Calculated properties

We ran r2SCAN on orthorhombic SrBiCuS3 (Pmmn) and found that its mass per unit volume is 5.35 g cm⁻³, its atomisation energy per atom is 3.82 eV per atom and its density of states at the Fermi level is 0.418 per eV per atom.
We ran r²SCAN+rVV10 on rhombohedral GdBrCl (R3m) and found that its mass per unit volume is 5.42 g cm⁻³, its decomposition energy (negative if stable) is 4 meV atom⁻¹ and its atomisation energy per atom is 4.56 eV per atom.
We ran r2SCAN on LaIrGe (P213) and found that its mass per unit volume is 9.73 g cm⁻³, its decomposition energy (negative if stable) is -29 meV atom⁻¹, its atomisation energy per atom is 5.92 eV per atom and its density of states at the Fermi level is 0.28 per eV per atom.
We ran r2SCAN on cubic LiCa2Ag (Fm-3m) and found that its mass per unit volume is 2.98 g cm⁻³, its decomposition energy (negative if stable) is 44 meV atom⁻¹, its atomisation energy per atom is 2.29 eV per atom and its density of states at the Fermi level is 0.94 per eV per atom.
When PbBiSe2Br (C2/m) is calculated with r²SCAN+rVV10, the mass per unit volume is 6.95 g cm⁻³, the decomposition energy (negative if stable) is 34 meV atom⁻¹ and the atomisation energy per atom is 3.14 eV per atom.
We ran r2SCAN on Ta2O5 (I-4m2) and found that its mass per unit volume is 7.55 g cm⁻³, its decomposition energy (negative if stable) is 61 meV atom⁻¹ and its atomisation energy per atom is 7.33 eV per atom. When Ta2O5 (phase not stated) is measured, the cohesive energy is 7.16 eV per atom (atomization enthalpy at 298 K, from measured heats, thermochemical cycle). When Ta2O5 (rhombic) is measured, the density is 8.2 g/cm³.
We ran r2SCAN on Pt3Ag3In8Al4 (P4/mmm) and found that its mass per unit volume is 8.43 g cm⁻³, its atomisation energy per atom is 3.71 eV per atom and its density of states at the Fermi level is 0.369 per eV per atom.
When monoclinic As3PO2S3 (P2_1/m) is calculated with r²SCAN+D4, the mass per unit volume is 3.30 g cm⁻³.
We ran r2SCAN on monoclinic Sr2PCl (C2/m) and found that its mass per unit volume is 3.37 g cm⁻³, its decomposition energy (negative if stable) is -43 meV atom⁻¹ and its atomisation energy per atom is 4.02 eV per atom.
We ran HSE06 on orthorhombic NbPS (Immm) and found that its mass per unit volume is 5.39 g cm⁻³ and its decomposition energy (negative if stable) is 57 meV atom⁻¹. Measurements on it find a density of 5.29 g/cm³ (powder).
When tetragonal Sr2MgGe2 (P4/mbm) (non-spin-polarized) is calculated with r2SCAN, the mass per unit volume is 4.15 g cm⁻³, the atomisation energy per atom is 3.14 eV per atom and the density of states at the Fermi level is 0.68 per eV per atom.
We ran r2SCAN on trigonal PrMg5Bi4 (P-3m1) and found that its mass per unit volume is 6.24 g cm⁻³, its decomposition energy (negative if stable) is 26 meV atom⁻¹ and its density of states at the Fermi level is 0.25 per eV per atom.